Calculated properties

Crystal & Space group & Case & Theory & Remark & ²⁹Si A-tensor principal component of least magnitude [MHz] & ²⁹Si principal hyperfine coupling constant (intermediate in magnitude) [MHz] & ²⁹Si principal hyperfine coupling constant of largest magnitude [MHz] \\
\hline
4H-silicon carbide & P6_3mc & complex formed by a B atom occupying a Si lattice site and a B atom occupying a Si lattice site, 4H polytype, charge -1, spin 1/2, on the hexagonal site of Si and the hexagonal site of Si, about C1 symmetry, nucleus: Si with 4 C at 1.87 to 1.90 Å, 1.87 Å from the atom with the most spin, mean of 2 alike & HSE06 & the isotropic part lacks core polarization & 26.2 & 27.7 & 29.8 \\
diamond cubic Si & Fd-3m & B on Si's site next to In on Si's site, charge -1, spin 1/2, about C3v symmetry, nucleus: Si with 4 Si at 2.35 to 2.36 Å, 6.25 Å from the atom with the most spin, mean of 3 alike & HSE06 & the isotropic part lacks core polarization & -2.58 & -2.77 & -11.2 \\